First-principles data

Formula, Symmetry, Case, Method, Remark, Result
monoclinic ZrO2, P2_1/c, "La(Zr)-Ta(Zr) pair, charge +1, spin 1/2, about C1 symmetry, nucleus: O with 3 Zr at 2.06 to 2.16 Å, 2.79 Å from the atom with the most spin", r²SCAN on HSE06 geometries, "a lower, rearranged state exists", net spin within the atom's Voronoi cell 0.027 electrons
baddeleyite-type HfO2, -, "S(O)-Ta(Hf) pair, charge 0, spin 1/2, on the O site with 3 Hf at a mean 2.08 Å, about C1 symmetry, nucleus: S with 1 Ta at 2.32 Å, 2 Hf at 2.38 to 2.53 Å and 1 O at 2.66 Å, part of the defect, 2.32 Å from the atom with the most spin", DFT-HSE06, -, net spin within the atom's Voronoi cell 0.031 electrons; l = 0 projected spin population in the atom's PAW sphere -0.002 electrons; p contribution to the site's PAW-sphere spin magnetisation -0.007 electrons; d-orbital spin population in the atom's PAW sphere 0.010 electrons